Computed values

zinc indium aluminum oxide Zn2InAl3O8 in No. 8
functional: MACE-MPA-0 (machine-learned potential)
θD from elastic constants: 568.7 K

Cs2IBr in P4/mmm
functional: PET-OMat-S (machine-learned potential)
θD from elastic constants: 95.71 K

zinc-blende SiGe in F-43m
functional: Tersoff (force field)
θD from elastic constants: 453.0 K

Ge2SeTe in No. 6
functional: PET-OMAD-S (machine-learned potential)
θD from elastic constants: 229.3 K

GaInN6ScY3 in No. 8
functional: MACE-MPA-0 (machine-learned potential)
θD from elastic constants: 444.5 K

AsIn3P2 in No. 44
functional: DFT-PBE
θD from elastic constants: 271.3 K

In2Ga2P3As in Cmm2
functional: DFT-PBE
θD from elastic constants: 324.5 K

barium strontium tin oxide BaSr3Sn4O12 in No. 229
functional: rigid-ion Morse (force field)
θD from elastic constants: 518.0 K

Re2S2Sb in No. 11
functional: MACE-MPA-0 (machine-learned potential)
θD from elastic constants: 265.6 K

AlAs3Ga3Sb in No. 8
functional: MACE-MPA-0 (machine-learned potential)
θD from elastic constants: 277.8 K

magnesium cadmium zinc oxide Mg3CdZn2O6 in No. 156
functional: DFT-PBEsol
θD from elastic constants: 576.0 K

sodium bismuth zirconium oxide NaBiZr2O6 in No. 12
functional: MACE-MPA-0 (machine-learned potential)
θD from elastic constants: 321.3 K

BrClH8I2Li4O4 in No. 6
functional: MACE-MPA-0 (machine-learned potential)
θD from elastic constants: 242.0 K

B4Li3NaO8 in No. 1
functional: SevenNet-l3i5 (machine-learned potential)
θD from elastic constants: 511.8 K

indium scandium gallium oxide InScGa2O6 in No. 146
functional: MACE-MPA-0 (machine-learned potential)
θD from elastic constants: 525.1 K

As3In4P in No. 38
functional: SevenNet-l3i5 (machine-learned potential)
θD from elastic constants: 232.9 K

GeMg4Si in No. 123
functional: PET-OMat-S (machine-learned potential)
θD from elastic constants: 487.3 K

LiNbO3-type MgO3Si
functional: DFT-PBE
θD from elastic constants: 958.0 K
experimental value: MgO3Si (enstatite, Pbca): Debye temperature = 731 K (298 K, from elastic constants, from room-temperature elastic moduli)

indium gallium antimonide InGaSb2 in No. 31
functional: DFT-PBE
remark: doubtful
θD from elastic constants: 205.6 K

Ge2Hf3Rh3Si in No. 174
functional: MACE-MPA-0 (machine-learned potential)
θD from elastic constants: 341.5 K

cadmium mercury selenide Cd3HgSe4 in No. 215
functional: Stillinger-Weber (force field)
θD from elastic constants: 228.6 K

GeO16Si4Sn2Zr in No. 69
functional: MACE-MPA-0 (machine-learned potential)
θD from elastic constants: 715.9 K

TiSiN2O in Cc
functional: DFT-PBEsol
θD from elastic constants: 546.4 K

BaSrZrTiO6 in F-43m
functional: SevenNet-l3i5 (machine-learned potential)
θD from elastic constants: 526.0 K